Calculated properties

## Sr5Ga9 in R-3m, K substituting for Sr (16-fold site), 1 in 10
MACE-MPA-0 (machine-learned potential) results
ΔE_sub: 1.14 eV

## PbHg3Se4 in I-42m
LDA results
calculated bandgap: 0.43 eV

## Heusler NbCo2Al, Cd_Nb defect, 1 of 8 replaced
r²SCAN results
electronic density of states near the Fermi level (within about 0.4 eV): 0.350 states/eV per atom
spin polarisation in the vicinity of the Fermi level: 54.76 %
net spin magnetisation per cell: 13 Bohr magnetons
maximum local spin moment: 1.115 Bohr magnetons

## LiZnSc4Ni2 in P4/mmm
vdW-DF-C09 results
electronic density of states near the Fermi level (within about 0.4 eV): 0.769 states/eV per atom

## Cu3AgCd2Ge2Se4Te4 in P1
r²SCAN results
volume: 26.6 Å³/atom

## Ba2MgAg7 in P-4m2, Ca_Mg defect, 1 of 4 replaced
r2SCAN+SOC results
remark: doubtful: it includes the strain energy of another functional's geometry
ΔE_sub: -0.25 eV

## TiTaWAl in P4mm, (110) surface, 9.2 Å film
GGA-PBEsol results
electron work function: 4.89 eV

## RbK2Mn2F7 in I4/mmm, Fe_Mn defect, 1 of 4 replaced
SCAN+rVV10 results
remark: not the ground state; doubtful: it includes the strain energy of another functional's geometry
ΔE_sub: 1.42 eV

## TaNi3(10-10) slab in P6_3/mmc, film thickness 8.8 Å
optB86b-vdW results
calculated bandgap: 0.00 eV

## Au2In(101) slab in I4/mcm, film thickness 6.8 Å
GAM results
electronic density of states near the Fermi level (within about 0.2 eV): 0.294 states/eV per atom

## ilmenite NiTiO3 in R-3, Pb substituting for Ni, 1 in 8
OFR2 results
remark: not the ground state; doubtful: it includes the strain energy of another functional's geometry
ΔE_sub: 1.06 eV

## In2GaAlSb4 in P-4m2, neutral Sb-on-In antisite (site 3 of 3), 32-atom cell
HSE06 results
remark: doubtful
net spin magnetisation per cell: 0.250 Bohr magnetons
maximum local spin moment: 0.028 Bohr magnetons

## TiS2 in R3m, sheet, 1 layer
r2SCAN+D3(BJ) results
calculated direct band gap: 1.300 eV

## Ba3Hf2ZrO9 in P-3m1, neutral V_Ba defect (site 1 of 2), supercell size: 45 atoms
r2SCAN+D3(BJ)-ATM results
net spin magnetisation per cell: 2 Bohr magnetons
maximum local spin moment: 0.111 Bohr magnetons

## InBP2(11-20) slab in P3m1, film thickness 5.4 Å
PBEsol+D3 results
remark: doubtful: it includes the strain energy of another functional's geometry
surface energy σ: 0.47 J/m2

## KGdPdO3 in C2/m
TASK results
magnetization M: 1.17 Bohr magnetons per atom

## Ag5Al2 in R-3m
r²SCAN results
formation enthalpy: -0.02 eV per atom

## ZrS3 (zirconium trisulphide) in P2_1/m, sheet, N = 2 layers
LDA results
VBM depth below vacuum: 6.13 eV

## VMnFeGa in F-43m, Ni_Mn defect, 1 of 8 replaced
GGA-PBEsol results
electronic density of states near the Fermi level (within about 0.4 eV): 0.755 states/eV per atom
spin polarisation in the vicinity of the Fermi level: -37.16 %
net spin magnetisation per cell: 4.433 Bohr magnetons
maximum local spin moment: 0.939 Bohr magnetons

## H4Pb2CuO4Cl2 in P4mm, Se_Cl defect (1-fold site), 1 of 4 replaced
r²SCAN results
remark: doubtful
calculated max. energy gap near E_F: 1.165 eV

## fluorite-type PtSn2 in Fm-3m, Au_Sn defect, 1 of 16 replaced
r²SCAN results
electronic density of states near the Fermi level (within about 0.4 eV): 0.325 states/eV per atom

## Mn5Fe5Ga2 in C2/m
GGA-PBEsol results
remark: doubtful
formation enthalpy: -0.06 eV per atom

## CsCl-type RuSi in Pm-3m, Ca substituting for Ru, 1 in 16
PET-OMat-S (machine-learned potential) results
ΔE_sub: 4.01 eV

## Ru5AuGa6 in Immm, neutral Ga vacancy (next to 1 Au, 6 Ga and 7 Ru), 24-atom cell
r²SCAN results
remark: doubtful: the result may have an error that comes from the set-up or the analysis
average outward displacement of the defect's nearest neighbors: -0.015 angstrom